## α-SrSiO3 (C2/c)
HSE06 results
computed E_g (direct): 6.47 eV
computed band gap with SOC: 6.40 eV
density: 3.63 g/cm^3
energy above the convex hull of competing phases: -67 meV per atom
observed: density 3.65 g/cm³ (monoclinic)